First-principles data

1. CaRuAsF (space group P4/nmm): r²SCAN net magnetization 0.00 Bohr magnetons per atom
2. Ti5Si3B (space group P63/mcm): r²SCAN net magnetization 0.00 Bohr magnetons per atom
3. Li2LuNi (space group Cmcm): PBEsol net magnetization 0.00 Bohr magnetons per atom
4. LaMgIn (space group P-62m): r²SCAN net magnetization 0.00 Bohr magnetons per atom
5. Pb2BiOF5 (space group Imm2): PBEsol net magnetization 0.00 Bohr magnetons per atom
6. Cd2PI (space group P-42c): r²SCAN net magnetization 0.00 Bohr magnetons per atom
7. AgAlP2S6 (space group C2): rev-vdW-DF2 net magnetization 0.00 Bohr magnetons per atom
8. strontium nitride fluoride (space group R-3m): r2SCAN+rVV10 net magnetization 0.00 Bohr magnetons per atom
9. Mg2Zr (space group P4/nmm): r²SCAN (remark: the magnetic order is undecided) net magnetization 0.04 Bohr magnetons per atom
10. TcAl2 (space group I4/mmm): r²SCAN net magnetization 0.27 Bohr magnetons per atom
11. InAlHfS5 (space group P-3m1): r2SCAN+rVV10 net magnetization 0.00 Bohr magnetons per atom
12. MgOsZnH6 (space group F-43m): r2SCAN+D3 net magnetization 0.00 Bohr magnetons per atom
13. LaLuHgCd (space group F-43m): r²SCAN net magnetization 0.00 Bohr magnetons per atom
14. half-Heusler TiIrSb (space group F-43m): r²SCAN net magnetization 0.00 Bohr magnetons per atom
15. Na8PdBi7Sb2 (space group Cmmm): r2SCAN+rVV10 net magnetization 0.00 Bohr magnetons per atom
16. lithium metaarsenate (space group Pnma): r²SCAN net magnetization 0.00 Bohr magnetons per atom
17. Mg2Rh3Si (space group R-3m): r²SCAN net magnetization 0.00 Bohr magnetons per atom
18. Th2AlH4 (space group I4/m): r²SCAN net magnetization 0.00 Bohr magnetons per atom
19. Pb5Ta4O15 (space group P-3m1): HSE06 net magnetization 0.00 Bohr magnetons per atom
20. Ga2BiAs (space group P-4m2): r2SCAN+rVV10 net magnetization 0.00 Bohr magnetons per atom
21. Dy4O3Cl6 (space group P-31m): r2SCAN+rVV10 (remark: 4f moments left out) net magnetization 0.00 Bohr magnetons per atom
22. ZnMnO3 (space group R-3): r2SCAN+U net magnetization 0.60 Bohr magnetons per atom
23. HgScF3 (space group Pm-3m): rev-vdW-DF2 net magnetization 0.00 Bohr magnetons per atom
24. Ho2ZnTiO6 (space group Pmc21): r²SCAN (remark: 4f moments left out) net magnetization 0.00 Bohr magnetons per atom
25. BaMgSi (space group Pnma): r2SCAN+rVV10 net magnetization 0.00 Bohr magnetons per atom
26. IrPtB (space group P-3m1): r2SCAN+D4 net magnetization 0.00 Bohr magnetons per atom
27. C15b LaMgNi4: r²SCAN (remark: the magnetic order is undecided) net magnetization 0.12 Bohr magnetons per atom
28. HgIn2NbF6 (space group P-3): r2SCAN+rVV10 net magnetization 0.00 Bohr magnetons per atom
29. NeCs2PdI6 (space group Fm-3m): r2SCAN+rVV10 net magnetization 0.00 Bohr magnetons per atom
30. K2CdSn (space group Cmcm): r2SCAN+rVV10 net magnetization 0.00 Bohr magnetons per atom
31. KLuSe2 (space group R-3m): HSE06 net magnetization 0.00 Bohr magnetons per atom
32. ScTi2B4C (space group R-3m): r²SCAN net magnetization 0.00 Bohr magnetons per atom